Calculated properties

HSE06 on r2SCAN geometries run on amorphous In-Ga-Zn oxide (In:Ga:Zn = 1:4:1), O atom (bonded to 1 In and 2 Ga; 2.88 Å from the defect) at an O vacancy (charge 0; the missing O was bonded to 3 Ga; nearest metals Ga at 2.2 Å, Ga at 2.3 Å, Ga at 2.3 Å, Zn at 2.8 Å and Ga at 3.1 Å) (remark: such values missed their lab check; a learned potential made the glass; includes a lasting rearrangement of the glass) finished: ¹⁷O quadrupolar coupling constant C_Q = 6.45 MHz
DFT-r2SCAN run on amorphous In-Ga oxide (In:Ga = 1:2), O atom (neighbours Ga at 1.83 Å (which has 4 O), Ga at 1.89 Å (4 O), Ga at 1.99 Å (5 O); 2.67 Å from the defect) at interstitial H (charge -1; as H on metal; nearest metals In at 1.8 Å, Ga at 1.9 Å, Ga at 2.6 Å, In at 2.7 Å and Ga at 3.2 Å) (remark: such values missed their lab check; a learned potential made the glass; usually not the lowest form at this charge) finished: ¹⁷O quadrupolar coupling constant C_Q = 6.25 MHz, quadrupolar asymmetry parameter ηQ = 0.36